First-principles data

[r²SCAN] Ba2ZrTiO6 (Fm-3m, #225), nitrogen-for-oxygen substitution (N_O), 16.7% N: net spin moment of the cell = 1 μB, largest spin moment on one atom = 0.674 μB
[B3LYP] K3SbTe4 (I-43m, #217), arsenic-for-tellurium substitution (As_Te), 1 in 16: net spin moment of the cell = 2.984 μB, largest spin moment on one atom = 0.563 μB
[optB86b-vdW] In2Ga2Se3Te (P3m1), neutral In-on-Te antisite, 32-atom cell (remark: doubtful): net spin moment of the cell = 0.996 μB
[PBEsol] CeNiAs (P63/mmc, #194), neutral nickel vacancy (V_Ni), 24-atom cell: net spin moment of the cell = 6.453 μB, largest spin moment on one atom = 0.651 μB